DFT results

ion-pair process e⁻ + SnF4(C2H4) → [SnF4]⁻ + [C2H4]⁺ + e⁻ (gas phase) by r2SCAN-D4//ωB97X-D3(BJ) (remark: not checked against measurements) → thermochemical threshold energy at 0 K 8.04 eV
the gas-phase dissociative electron attachment e⁻ + HfEt(NMe2)2 → HfEt(NMe2)⁻ + NMe2 by r2SCAN-D4//ωB97X-D3(BJ) (remark: not checked against measurements) → thermochemical threshold energy at 0 K 3.61 eV
the gas-phase ion-pair formation e⁻ + YCl3(NH3) → YCl2(NH3)⁺ + Cl⁻ + e⁻ by CCSD(T)//ωB97X-D3(BJ) (remark: not checked against measurements) → thermochemical threshold energy at 0 K 7.79 eV
gas-phase dissociative ionization e⁻ + Mo(iPrCp)2 → Mo(iPrCp) + iPrCp⁺ (rearranged) + 2 e⁻ by r2SCAN-D4//ωB97X-D3(BJ) (remark: not checked against measurements) → thermochemical threshold energy at 0 K 12.25 eV
gas-phase DEA reaction TeCl(SH) + e⁻ → Te(SH)⁻ + Cl by B2GP-PLYP-D3(BJ)//ωB97X-D3(BJ) (remark: not checked against measurements) → thermochemical threshold energy at 0 K 0.56 eV
process e⁻ + GeO(OH)2 → GeO(OH)⁻ + OH (DEA, gas phase) by PBE0-D3(BJ)//ωB97X-D3(BJ) (remark: not checked against measurements) → thermochemical threshold energy at 0 K 0.91 eV
the gas-phase dissociative electron attachment e⁻ + Ti(GeH3)Cl3 → TiCl3 + GeH3⁻ by B2GP-PLYP-D3(BJ)//ωB97X-D3(BJ) (remark: not checked against measurements) → thermochemical threshold energy at 0 K 0.36 eV
dissociative electron attachment to gas-phase Se(OH) giving Se⁻ + OH by B2GP-PLYP-D3(BJ)//ωB97X-D3(BJ) (remark: not checked against measurements) → thermochemical threshold energy at 0 K 0.83 eV
gas-phase dissociative electron attachment e⁻ + Pd(acac)2 → Pd(acac) + acac⁻, acac: acetylacetonato by B2GP-PLYP-D3(BJ)//ωB97X-D3(BJ) (remark: not checked against measurements) → thermochemical threshold energy at 0 K 0.79 eV
the gas-phase dissociative electron attachment e⁻ + GaH3(AsH3) → GaH2(AsH3) + H⁻ by ωB97M-V//ωB97X-D3(BJ) (remark: not checked against measurements) → thermochemical threshold energy at 0 K 2.69 eV
gas-phase DEA reaction SnH2(CO) + e⁻ → SnH(CO)⁻ + H by CCSD(T)//ωB97X-D3(BJ) (remark: not checked against measurements) → thermochemical threshold energy at 0 K 1.31 eV
loss of O⁻ from CoOBr on gas-phase electron attachment to leave neutral CoBr by B2GP-PLYP-D3(BJ)//ωB97X-D3(BJ) (remark: not checked against measurements; spin-contaminated; an electronic state is unsure) → thermochemical threshold energy at 0 K 3.46 eV
the gas-phase dissociative electron attachment e⁻ + InMe2(OCH2CF3) → InMe2⁻ + OCH2CF3 by PBE0-D3(BJ)//ωB97X-D3(BJ) (remark: not checked against measurements) → thermochemical threshold energy at 0 K 2.34 eV
C2 + H⁺ + 2e⁻ channel in the electron ionization of gas-phase C2H, parent molecule: ethynyl radical by r2SCAN-D4//ωB97X-D3(BJ) (remark: not checked against measurements) → thermochemical threshold energy at 0 K 18.53 eV
gas-phase dissociative electron attachment e⁻ + W(NtBu)(NMe2)2 → W(NtBu)(NMe2) + NMe2⁻ by ωB97M-V//ωB97X-D3(BJ) (remark: not checked against measurements; a ground state's spin is unsure) → thermochemical threshold energy at 0 K 3.63 eV
electron-impact ion-pair formation from gas-phase SnH3Br giving SnH3⁺ and Br⁻ by PBE0-D3(BJ)//ωB97X-D3(BJ) (remark: not checked against measurements) → thermochemical threshold energy at 0 K 7.76 eV